{"compound": "clean ruthenium (0001) surface", "system": "reaction Mo(NMe2)4 → C8H23MoN4* + H* (by C-H scission; Mo(NMe2)4 = tetrakis(dimethylamido)molybdenum), lateral cell area: 1.01 nm²", "method": "RPBE//r2SCAN+rVV10", "remark": "not checked against measurements", "reaction energy with the products still adsorbed, referenced to the separated reactants [eV]": -0.43}
{"compound": "elementary step AlHCl2* + * → AlHCl* + Cl* on Ir(111)", "method": "rev-vdW-DF2", "remark": "this method puts whole depositions too far uphill; a bond is so stretched that an adsorbate may be little more than its pieces", "surface reaction energy ΔE, each adsorbate in its own cell [eV]": 0.05}